Computed values

the gas-phase ligand exchange MoCp(CO)2(NO) + AlCl3 → MoCl(CO)2(NO) + AlCpCl2 was studied in ωB97M-V//ωB97X-D3(BJ) (remark: not checked against measurements), where its reaction enthalpy at 298 K equals 155.3 kJ/mol, its Gibbs energy of reaction at 100 °C and 1 bar equals 144.9 kJ/mol, its Gibbs energy of reaction at 200 °C and 1 bar equals 142.3 kJ/mol, its Gibbs energy of reaction at 300 °C and 1 bar equals 139.6 kJ/mol and its Gibbs energy of reaction at 400 °C and 1 bar equals 136.9 kJ/mol.

the product adduct of the vapor-phase abstraction step TiBr₄ + H → TiBr₃ + HBr (doublet state) was studied in r2SCAN-D4//ωB97X-D3(BJ) (remark: not checked against measurements), where its enthalpy at 298 K relative to the separated reactants equals -57.2 kJ/mol.

wurtzite AlN doped with 33.3% La on the cation sites ((0001) film, +1% epitaxial strain, one Al₃₂La₁₆N₄₈ SQS supercell) was studied in r²SCAN (remark: the same calculation in r2SCAN+rVV10 missed its lab check), where its electromechanical coupling kt² equals 3.6 %.

Within optB88-vdW//rev-vdW-DF2, the WO(C₂H₅)Cl₃/W(110) adsorption system (remark: the same calculation in rev-vdW-DF2 missed its lab check; some starts fell apart, so it may be short-lived) is found to have a formation energy (against W(s), CH4(g), HCl(g), H2O(g) and H2(g)) of -4.11 eV.